Calculated properties

W2Co2NiRh (space group C2); HSE12s; computed bandgap energy 0.0 eV
CaPt2AlGe (space group P4/nmm), substitutional lead impurity at the aluminum site (Pb_Al), dopant: Pb, 10%; DFT (PBEsol); average DOS within approximately ±0.4 eV of the Fermi level 0.536 states/eV per atom